According to DFT (r2SCAN), Fe substituting for Co (site 1 of 4) in Co4Si5 (P21/m) (1 in 16) has a cell length a of 5.556 angstrom, a unit-cell edge length b of 3.358 angstrom, a c of 11.65 angstrom, an average distance from the dopant site to its 6 nearest neighbors of 2.273 angstrom and a change in cell volume per atom of 0.128 %. At the r²SCAN-L level, Cd substituting for Al in Mg3Ag4Al (R-3m) (1 in 4) shows a DOS within ~0.4 eV of E_F of 0.270 states/eV per atom. At the hybrid DFT (HSE06) level, HfZr2Ru3Ge2Si (Amm2) shows a volume per atom of 16.0 Å³/atom. At the DFT (PBEsol) level, an Al4CuNi(10-10) slab (P-3m1, #164) (t_film = 7.3 Å) shows a DOS within ~0.2 eV of E_F of 0.428 states/eV per atom.